- ordered AgAlTe₀.₅S₁.₅ in No. 5, N dopant on a S site (NS), 2b site (0, 0.74, 0.5), under growth conditions most favorable to the defect: r2SCAN with HSE06 band edges defect formation energy of the 0 charge state for EF at the valence band edge 3.22 eV, defect formation energy of the -1 charge state for EF at the valence band edge 3.44 eV
- CuAlSnSe4 in I-4, Ga on Sn's site, in the growth that favours it most: r2SCAN+rVV10 with HSE06 band edges defect formation energy of the 0 charge state for EF at the valence band edge 0.78 eV, defect formation energy of the -1 charge state for EF at the valence band edge 0.85 eV
- LiAgBi₂S₄ in No. 10, S vacancy defect (VS), 2m site (0.24, 0, 0.75), most favorable growth conditions for the defect: r2SCAN with HSE06 band edges (remark: further charges may be stable) defect formation energy of the +2 charge state for EF at the valence band edge 0.44 eV, defect formation energy of the 0 charge state for EF at the valence band edge 1.28 eV
- 1:2 ordered perovskite Ba₃MgTa₂O₉, Ta-on-Mg antisite (TaMg), growth conditions most conducive to defect formation: r2SCAN with HSE06 band edges (remark: further charges may be stable) defect formation energy of the +3 charge state for EF at the valence band edge -11.73 eV
- ordered PbZr₀.₂Ti₀.₈O₃ in No. 35, N dopant on an O site (NO), Wyckoff site 8f, x = 0.25, y = 0.35, z = 0.35, optimal growth conditions for forming this defect: r2SCAN with HSE06 band edges defect formation energy of the +3 charge state for EF at the valence band edge 1.62 eV, defect formation energy of the +2 charge state for EF at the valence band edge 1.97 eV, defect formation energy of the 0 charge state for EF at the valence band edge 3.57 eV, defect formation energy of the -1 charge state for EF at the valence band edge 4.14 eV
- Al₂Ge₂O₇ in No. 15, Ge vacancy defect (VGe), growth conditions most conducive to defect formation: r2SCAN with HSE06 band edges (remark: further charges may be stable) defect formation energy of the -4 charge state for EF at the valence band edge 21.49 eV
- monoclinic Cu2GeS3 in Cc, Cu vacancy, site 4a at 0 0.08 0, in the growth that favours it most: r2SCAN with HSE06 band edges defect formation energy of the 0 charge state for EF at the valence band edge 0.81 eV, defect formation energy of the -1 charge state for EF at the valence band edge 0.87 eV
- C₂H₅NaO₆P₂Zn in No. 14, O vacancy defect (VO), defect on 4e at 0.38, 0.54, 0.08, at the chemical potentials of the phases the host would decompose to: r2SCAN+rVV10 with HSE06 band edges (remark: further charges may be stable) defect formation energy of the 0 charge state for EF at the valence band edge 0.50 eV
- pyrite-type PtP₂ in No. 205, Pt vacancy defect (VPt), growth conditions most conducive to defect formation: r2SCAN with HSE06 band edges (remark: further charges may be stable) defect formation energy of the +3 charge state for EF at the valence band edge 4.96 eV, defect formation energy of the +2 charge state for EF at the valence band edge 4.86 eV, defect formation energy of the +1 charge state for EF at the valence band edge 4.52 eV, defect formation energy of the 0 charge state for EF at the valence band edge 4.75 eV, defect formation energy of the -1 charge state for EF at the valence band edge 5.31 eV, defect formation energy of the -2 charge state for EF at the valence band edge 6.15 eV
- Cu₂SiS₃ in No. 36, Cu self-interstitial (Cuᵢ), growth conditions most conducive to defect formation: r2SCAN with HSE06 band edges defect formation energy of the +1 charge state for EF at the valence band edge 0.59 eV, defect formation energy of the -1 charge state for EF at the valence band edge 3.68 eV
- Zr2Pt2GaBi in I-42d, Ga vacancy, in the growth that favours it most: r2SCAN with HSE06 band edges (remark: further charges may be stable) defect formation energy of the 0 charge state for EF at the valence band edge 3.17 eV, defect formation energy of the -1 charge state for EF at the valence band edge 3.89 eV, defect formation energy of the -2 charge state for EF at the valence band edge 4.70 eV, defect formation energy of the -3 charge state for EF at the valence band edge 5.66 eV
- ZrSnS3 in Pnma, interstitial Zr, in the growth that favours it most: r2SCAN+rVV10 with HSE06 band edges (remark: further charges may be stable) defect formation energy of the +4 charge state for EF at the valence band edge -1.77 eV, defect formation energy of the +3 charge state for EF at the valence band edge -1.11 eV, defect formation energy of the +2 charge state for EF at the valence band edge -0.20 eV, defect formation energy of the +1 charge state for EF at the valence band edge 1.08 eV